Computed values

According to LAK, Ti₂CN (space group R3̄m, no. 166) has a density of states within about 0.4 eV of the Fermi level of 0.289 states/eV per atom.
At the DFT-PBE level, a P atom occupying an As lattice site (PAs) in ordered Rh₂Sb₀.₅As₀.₅ (space group R3̄m, no. 166) (x_P = 14.3%) shows a density of states within about 0.4 eV of the Fermi level of 0.422 states/eV per atom.
At the DFT-PBE level, Se substituting for C in Ti2NbCN2 (space group P3m1) (1 in 4) shows a density of states within about 0.4 eV of the Fermi level of 0.436 states/eV per atom.
At the DFT-PBEsol level, an Ag atom occupying a Pt lattice site (AgPt) in AlInPt (space group I4̄m2, no. 119) (25% Ag doping, +3.6% biaxial strain in the (001) plane) shows a density of states within about 0.4 eV of the Fermi level of 0.372 states/eV per atom.
According to r²SCAN+rVV10, a Pb atom occupying a Sb lattice site (PbSb) in pyrite-type PtSb₂ (space group Pa3̄, no. 205) (x_Pb = 6.25%) has a density of states within about 0.4 eV of the Fermi level of 0.233 states/eV per atom.
According to DFT-PBE, a Sn atom occupying a Ta lattice site (SnTa) in TaTiSi₄ (space group C2, no. 5) (sublattice concentration 1/5) has a density of states within about 0.4 eV of the Fermi level of 0.390 states/eV per atom.
According to revPBE, IrCu (space group P4/mmm, no. 123) has a density of states within about 0.4 eV of the Fermi level of 1.416 states/eV per atom, a Drude plasma energy (mean over directions) of 7.277 eV, a Drude plasma energy (in the basal plane) of 7.961 eV, a Drude plasma energy (along c) of 5.666 eV, a resistivity times mean free path, ρλ (mean over directions) of 4.505 10⁻¹⁶ Ω m² and a resistivity times mean free path, ρλ (in the basal plane) of 3.988 10⁻¹⁶ Ω m².
According to DFT-PBE, Fe₄NiCo₃ (space group Im3̄m, no. 229) has a density of states within about 0.4 eV of the Fermi level of 0.917 states/eV per atom, a spin polarisation near the Fermi level of -65.70 % and a largest spin moment on one atom of 2.797 μB.
At the DFT-r2SCAN level, a W atom occupying a Ti lattice site (WTi) in ordered Hf₀.₅Ti₀.₅N (space group Pmmn, no. 59) (sublattice concentration 1/8) shows a density of states within about 0.4 eV of the Fermi level of 0.349 states/eV per atom.
At the DFT-r2SCAN level, Hf substituting for Zr in C15 ZrMo2 (space group Fd-3m) (1 in 8) shows a density of states within about 0.4 eV of the Fermi level of 0.567 states/eV per atom.
At the DFT-PBEsol level, Os₂CsO₆ (space group I4₁/amd, no. 141) (remark: doubtful: the average over energy may be far from the value at the Fermi level itself, and can even change the other way) shows a density of states within about 0.4 eV of the Fermi level of 0.613 states/eV per atom.
According to rev-vdW-DF2, a neutral W-on-Sb antisite (WSb) in ZrWSb₂Cl₂ (space group P6̄m2, no. 187) (24-atom supercell) has a density of states within about 0.4 eV of the Fermi level of 0.310 states/eV per atom.
At the DFT-PBE level, a neutral W-on-Hf antisite (WHf) in WHfN₂ (space group P6̄m2, no. 187) (36-atom supercell) shows a density of states within about 0.4 eV of the Fermi level of 0.338 states/eV per atom.
According to DFT-PBEsol, a Sn atom occupying a Tl lattice site (SnTl) in TlLiGe (space group P6₃mc, no. 186) (x_Sn = 25%) has a density of states within about 0.4 eV of the Fermi level of 0.286 states/eV per atom.
As measured, Ag (Fm-3m) has a plasma energy of 8.81 eV. According to DFT-PBEsol, Ag (space group Fm3̄m, no. 225) has a density of states within about 0.4 eV of the Fermi level of 0.277 states/eV per atom, a Drude plasma energy (mean over directions) of 9.228 eV and a resistivity times mean free path, ρλ (mean over directions) of 8.320 10⁻¹⁶ Ω m².
According to DFT-r2SCAN, neutral B in an interstitial position (Bᵢ) in Hf₅C₂N₃ (space group C2/m, no. 12) (30-atom supercell) has a density of states within about 0.4 eV of the Fermi level of 0.225 states/eV per atom.